DFT results

DFT (r2SCAN) gives a Zr substitutional on Si (ZrSi) in beta-N4Si3 (spin state with total moment 0 μB for defect charge 0 and 1 μB for defect charge -1) (remark: this method missed its lab check) a transition level above valence band (0/-1) of 3.84 eV and a transition level below conduction band (0/-1) of 1.14 eV. DFT-PBEsol predicts that Sn2Ta (space group Fddd) (structure optimized with r2SCAN, axes chosen so that c > b > a) has a mean Fermi velocity of 4.72 ×10⁵ m/s. r2SCAN+rVV10 gives hydroxylated rutile SnO2(110), with 4.7 terminal OH and 4.7 bridging OH per nm², after replacing 0.8 OH per nm² by Cl (1.29 nm² supercell) (remark: sensitive to the slab's thickness) a number of broken back bonds in the cell of 0.0. PBEsol + Boltzmann transport with a constant mean free path gives MoSi2-type PdZr2 (r²SCAN geometry) (remark: the same calculation in r2SCAN missed its lab check) an apparent carrier density from the size of the mean Hall coefficient at 295 K of 4.85 ×10²² cm⁻³ and a Hall mobility at 295 K per nm of mean free path of 1.01 cm²/(V s). hybrid DFT (HSE06) gives the Mg-vacancy pair (MgZn–VZn) in wurtzite OZn (space group P6_3mc) (charge +1, spin 3/2, about Cs symmetry, nucleus: O with 3 Zn at 2.00 to 2.01 Å, with the most spin, mean of 2 alike) a net p spin on the atom (in its PAW sphere) of 0.671 electrons. HSE06 on r2SCAN+rVV10 geometries gives a freestanding anatase (I41/amd) TiO2 (001) slab with 4 cation layers (before adsorption) (remark: this method missed its lab check; the k-mesh can miss a band edge) an ionisation energy (from the bulk band edge, mean of both faces) of 7.95 eV. DFT-PBEsol predicts that randomly placed interstitial N atoms in RhAl (space group Pm-3m) (6.1 per 100 lattice sites) (remark: a cell changed shape, which a film might not allow; not fully relaxed) has a root-mean-square displacement of the atoms from their lattice sites of 0.16 Å, a largest principal strain against the perfect crystal at equal volume (in any cell, uncertain by up to 2 points) of 3.4 %, a mean number of Al neighbors of an interstitial of 2.4 and a mean number of Rh neighbors of an interstitial of 2.7. rev-vdW-DF2 gives SiI on the Ru/Si-terminated CsCl-type RuSi(110) surface a net Bader charge on the adsorbate of 0.43 e, a work function change on adsorption (one adsorbate per 0.97 nm²) of -0.21 eV and a highest harmonic wavenumber of the adsorbate of 479 cm-1. HISS predicts that a missing O atom (VO) in HfO4Zr (space group Pc) (on the O sublattice with 2 Hf and 2 Zr neighbours, average bond length 2.19 Å, total magnetization 0 μB for q = 0 and 1 μB for q = -1, in a metastable structure at q = 0) (remark: this method missed its lab check) has a transition level above valence band (0/-1) of 5.81 eV and a transition level below conduction band (0/-1) of 0.68 eV. PBEsol ΔSCF on r2SCAN+rVV10 geometries predicts that a B atom (in BCl2; bonded to 2 Cl, and to 2 O of the surface) of reacted BCl3 (split into BCl2 (on Al and O) and Cl (on Al)) on bare α-Al2O3(0001) (coverage 0.73 per nm²) (remark: not checked against measurements; other products may be lower) has a core-level B 1s binding-energy shift (relative to B bonded to 3 Cl in gaseous BCl3) of -1.34 eV. optB88-vdW//rev-vdW-DF2 gives the reaction HI* + O* → OH* + I* on Al-terminated θ-CuAl2(001) (remark: not checked against measurements) a reaction energy (each species adsorbed separately) of -0.67 eV. DFT (r2SCAN) gives an O atom (bonded to 2 In, 1 Ga and 1 Zn at 1.88 to 2.22 Å) in amorphous InGaZnO4 quenched at 270 K/ps (melt-quench model no. 8, without defects) (remark: such values missed their lab check; a learned potential made the glass) a quadrupole coupling C_Q of ¹⁷O of -3.72 MHz and a field-gradient asymmetry η of 0.69. DFT (r2SCAN) gives a single Sc atom inserted into an amorphous SiCN:H network with 39 at.% H (charge +2 e, most stable site in each amorphous cell, cell-averaged) (remark: the glass is a bond-switching model) a Bader charge of Sc of 1.71 e and a net spin moment of 1 μB. r2SCAN+rVV10 gives polar orthorhombic (Pca21) HfO2 with Sr on 3.12% of the cation sites and compensating vacancies on 1.56% of the O sites ((111) film at -2% biaxial strain, one quasi-random Hf31SrO63 cell, uniform polarization reversal through the tetragonal structure) (remark: the tetragonal structure is distorted) a volume per cation site (at the transition state) of 33.34 Å³ and a calculated band gap (at the transition state) of 4.48 eV. hybrid DFT (HSE06) predicts that a missing Si atom (VSi) in zinc blende GeSi (an ordered alloy, charge -2, spin 1, about C3v symmetry, nucleus: Si with 4 Ge at 2.40 to 2.41 Å, 6.22 Å from the atom with the most spin, mean of 6 alike) (remark: the ground state is unsure; the isotropic part lacks core polarization) has a principal ²⁹Si hyperfine value (smallest in size) of -3.75 MHz, a principal ²⁹Si hyperfine value (middle in size) of -3.90 MHz and a principal ²⁹Si hyperfine value (largest in size) of -7.02 MHz. ωB97M-V//ωB97X-D3(BJ) gives the gas-phase dissociative ionization e⁻ + GeH2(SMe2) → GeH(SMe2)⁺ + H + 2 e⁻ (remark: not checked against measurements) a thermochemical threshold energy at 0 K of 9.15 eV.